{"compound": "Cl_Ni substitutional defect at the Σ7 (321)[1̄11] symmetric tilt GB in NiAl (CsCl type)", "system": "solute on a boundary-plane Ni site, areal density one per 0.92 nm²", "method": "r2SCAN", "remark": "not checked against measurements; the solute relaxes over 1 Å off that site", "segregation energy from a substitutional site in bulk NiAl (negative if bound) [eV]": -1.32}